Calculated properties

| Crystal | Space group | Functional | Volume [Å^3/atom] |
|---|---|---|---|
| orthorhombic BaIr2B2 | #70 | r2SCAN | 16.1 |
| tetragonal La3Pt4Ge16 | #139 | r2SCAN | 20.3 |
| triclinic Na4Zn3Ni9O16 | #2 | r2SCAN | 9.4 |
| NaTiO(PO4) | P21/c | r2SCAN | 11.3 |